{"compound": "arsenic selenide", "system": "S_Se (3-fold site) in a sheet, sublattice concentration 1/27", "method": "PBEsol+D3", "ionization energy [eV]": 5.36}
{"compound": "ordered Sn0.375Ge0.375Si0.25", "space_group": "#6", "system": "Tl_Sn (next to 2 Ge, 1 Si and 1 Sn), sublattice concentration 1/12", "method": "PBEsol", "density of states within about 0.4 eV of the Fermi level [states/eV per atom]": 0.149}